Simulation summary

barium indate (Ba2In2O5) in #123 by SevenNet-l3i5 (machine-learned potential) -> bulk modulus B 93 GPa
AuAlS2 in I-42d by mBJ -> conduction-band effective mass 0.25 mₑ
mercury(II) metavanadate (HgV2O6) in #38 by PBEsol (remark: doubtful) -> directionally averaged hole effective mass (harmonic mean) 2.642 mₑ
Mg3Zn3SSe2Te3 in #6 by LDA -> cell volume per atom 26.3 Å³ per atom
BaMgAu in #187 by HSE06 -> cell volume per atom 31.9 Å³ per atom
LaZn in #221, with the lattice vectors of LuZn by PBEsol (remark: without LO-TO splitting) -> maximum zone-center phonon frequency (no LO-TO splitting) 176 1/cm
LaSeCl in #216 by RPA@r²SCAN -> formation enthalpy -2.36 eV per atom
YTi2N3 in #139, with the lattice vectors of YZr2N3 by PET-MAD-S 1.6 (machine-learned potential) -> softest optical mode frequency at q = 0 (negative if unstable) -177.9 1/cm
MgNb2O5 in #63 by PET-OMat-S (machine-learned potential) -> softest optical mode frequency at q = 0 (negative if unstable) -95.23 1/cm
In2C3N6 in #167 by r2SCAN -> static dielectric constant 8.9
MnWV4 in #119 by WC -> net magnetization 0.29 μ_B/atom
Li2CdI4 in #65 by HSE06+BSE -> binding energy Eb of the lowest-energy direct exciton 0.430 eV, n_BSE(589 nm) 2.309
TaNb2Mo3 in #65 by PBEsol -> bulk modulus B 236 GPa
Sr3In2SnGe in #44 by SevenNet-l3i5 (machine-learned potential) (remark: without LO-TO splitting) -> maximum zone-center phonon frequency (no LO-TO splitting) 161 1/cm
TiHfCN in #119 by PBEsol -> bulk modulus B 268 GPa
InAlS2 in #9, with the lattice vectors of InAlSe2 by HSE06 -> calculated Eg (direct) 2.277 eV